[r²SCAN+SOC] Mn6O [P-31m, trigonal]: DOS near EF (about ±0.2 eV) = 1.031 states/eV per atom